## BaSrTi2O6 in Fm-3m
PBEsol+U results
remark: doubtful: the cell and its end members may not have kept one structure
energy of mixing from SrTiO3 and BaTiO3 in the I4/mcm structure: 6.830 meV/atom